Computed values

Calculations on the tetragonal ZnSiAs2(110)/cubic La2O3(110) interface with r²SCAN+rVV10 yield a work of separation of 1.60 J/m², a shortest distance across of 1.65 Å and an interface dipole of 3.24 eV. Calculations on the orthorhombic PtF4(010)/hexagonal MoTe2(0001) interface with r²SCAN+rVV10 yield a work of separation of 0.63 J/m², a shortest distance across of 2.74 Å and an interface dipole of 4.59 eV.